sigma-9 (221)[11̄0] symmetric tilt grain boundary in bcc Mo containing Y, solute coverage of one atom per 0.89 nm² by DFT (r2SCAN) (remark: not checked against measurements) -> free surface segregation energy E_seg (bulk Mo substitutional reference, most stable site on either fracture surface, exothermic negative) -3.64 eV